Computed values

compound  space group  case  functional  remark  result
InSb  -  C substituting for In (CIn)  r2SCAN+rVV10  this charge state isn't settled  Q_Bader(C), q = +1 -1.05 e
monoclinic HfO2  P21/c  C on O's site, on the 4e site with 3 Hf + 1 O neighbours at a mean 2.19 Å  r2SCAN meta-GGA  this charge state isn't settled  Q_Bader(C), q = +4 1.07 e; Q_Bader(C), q = +3 0.48 e; Q_Bader(C), q = +1 -0.53 e; Q_Bader(C), q = 0 -1.13 e; Q_Bader(C), q = -1 -1.50 e; Q_Bader(C), q = -2 -1.82 e
ordered Hf0.5Zr0.5O2  P-1  C substituting for Hf (CHf), ordered alloy  r2SCAN meta-GGA  -  Q_Bader(C), q = 0 2.36 e; Q_Bader(C), q = -1 1.71 e; Q_Bader(C), q = -2 1.21 e
1T-HfS2  P-3m1  interstitial C  r2SCAN+rVV10  -  Q_Bader(C), q = +4 -0.40 e; Q_Bader(C), q = +2 -1.48 e; Q_Bader(C), q = +1 -1.40 e; Q_Bader(C), q = -1 -1.30 e; Q_Bader(C), q = -2 -1.38 e
tetragonal PbTiO3  P4mm  interstitial C  r2SCAN meta-GGA  -  Q_Bader(C), q = +4 2.31 e; Q_Bader(C), q = +2 1.11 e; Q_Bader(C), q = 0 0.18 e; Q_Bader(C), q = -1 -0.23 e; Q_Bader(C), q = -2 -0.60 e
h-BN  P63/mmc  C in an interstitial position (C_i)  r2SCAN+rVV10  this charge state isn't settled  Q_Bader(C), q = 0 -0.59 e
ZnTe  F-43m  interstitial C  r2SCAN+rVV10  -  Q_Bader(C), q = +1 -0.99 e; Q_Bader(C), q = -1 -1.07 e; Q_Bader(C), q = -2 -1.28 e
GaAs  -  C in an interstitial position (C_i)  r2SCAN meta-GGA  this charge state isn't settled  Q_Bader(C), q = 0 -1.18 e
wurtzite BeO  P63mc  C substituting for O (CO)  r2SCAN meta-GGA  this charge state isn't settled  Q_Bader(C), q = +6 2.05 e; Q_Bader(C), q = +4 1.00 e; Q_Bader(C), q = +3 0.41 e; Q_Bader(C), q = +1 -1.03 e; Q_Bader(C), q = 0 -1.74 e; Q_Bader(C), q = -1 -2.48 e
ordered InAs0.25P0.75  P-43m  C substituting for P (CP), ordered alloy  r2SCAN+rVV10  -  Q_Bader(C), q = -1 -1.37 e
zinc-blende GaSb  F-43m  C on Ga's site  r2SCAN+rVV10  this charge state isn't settled  Q_Bader(C), q = +1 -1.06 e
clean GaN(10-10)  -  neutral C atom on N's site, 1.32 nm² cell  r2SCAN+rVV10  -  Bader charge of the C atom (in the top atomic layer) -1.26 e; Bader charge of the C atom (in the second atomic layer) -1.52 e; Bader charge of the C atom (in the third atomic layer) -1.49 e; Bader charge of the C atom (in the fourth atomic layer) -1.50 e; Bader charge of the C atom (in the sixth atomic layer) -1.50 e